Calculations on La<sub>4</sub>AgGa intermetallic (P4/mcc) with DFT-r2SCAN yield a colour parameter L* of 87, a colour parameter a* of -2, a b* value of 2 and a CIELAB chroma C* of 3. Calculations on Sc<sub>4</sub>PtGa<sub>12</sub> intermetallic (Im-3m) with DFT-r2SCAN yield a colour parameter L* of 81, a colour parameter a* of -1, a b* value of 4 and a CIELAB chroma C* of 4. With DFT-r2SCAN, we obtain for ScHf<sub>2</sub>Pd<sub>3</sub> intermetallic (P4/mmm) a colour parameter L* of 76, a colour parameter a* of 1, a b* value of 34 and a CIELAB chroma C* of 35. With DFT-r2SCAN, we obtain for SrIrPdGa<sub>2</sub> intermetallic (P4/nmm) a colour parameter L* of 81, a colour parameter a* of 1, a b* value of 5 and a CIELAB chroma C* of 5. With DFT-r2SCAN, we obtain for YScAu<sub>4</sub>Zn<sub>2</sub> intermetallic (R-3m) a colour parameter L* of 81, a colour parameter a* of 3, a b* value of 7 and a CIELAB chroma C* of 7. Calculations on YFeAl<sub>2</sub> intermetallic (Cmcm) with DFT-r2SCAN yield a colour parameter L* of 78, a colour parameter a* of -1, a b* value of 0.00 and a CIELAB chroma C* of 1. With DFT-r2SCAN, we obtain for Ca<sub>2</sub>YCu<sub>2</sub>Al<sub>7</sub> intermetallic (R-3m) a colour parameter L* of 81, a colour parameter a* of 0.00, a b* value of -2 and a CIELAB chroma C* of 2. Calculations on the copper tin arsenide CuSnAs (P3m1) with DFT-r2SCAN yield a colour parameter L* of 84, a colour parameter a* of 1, a b* value of 1 and a CIELAB chroma C* of 1. With DFT-r2SCAN, we obtain for La2MoC2 (P42/mnm) a colour parameter L* of 76, a colour parameter a* of 0.00, a b* value of 4 and a CIELAB chroma C* of 5. Calculations on SrNi<sub>2</sub>Ga<sub>3</sub> intermetallic (Cmcm) with DFT-r2SCAN yield a colour parameter L* of 76, a colour parameter a* of -1, a b* value of 4 and a CIELAB chroma C* of 4. With DFT-r2SCAN, we obtain for Ni<sub>5</sub>Cu<sub>5</sub>Zn<sub>2</sub> intermetallic (C2/m) a colour parameter L* of 81, a colour parameter a* of 2, a b* value of 2 and a CIELAB chroma C* of 3. With DFT-r2SCAN, we obtain for Ti<sub>3</sub>Rh<sub>2</sub>Zn intermetallic (P4/mmm) a colour parameter L* of 74, a colour parameter a* of 7, a b* value of 6 and a CIELAB chroma C* of 9. Calculations on the calcium silver phosphide CaAgP (P-62m) with DFT-r2SCAN yield a colour parameter L* of 68, a colour parameter a* of 1, a b* value of -8 and a CIELAB chroma C* of 8. Calculations on HfPtZn intermetallic (P-62m) with DFT-r2SCAN yield a colour parameter L* of 78, a colour parameter a* of -4, a b* value of 0.00 and a CIELAB chroma C* of 4. With DFT-r2SCAN, we obtain for the magnesium nickel silicide Mg<sub>3</sub>Ni<sub>2</sub>Si (Fd-3m) a colour parameter L* of 83, a colour parameter a* of 1, a b* value of 3 and a CIELAB chroma C* of 3. Calculations on Y<sub>5</sub>SiS<sub>4</sub> (I4/m) with DFT-r2SCAN yield a colour parameter L* of 55, a colour parameter a* of -7, a b* value of -3 and a CIELAB chroma C* of 8.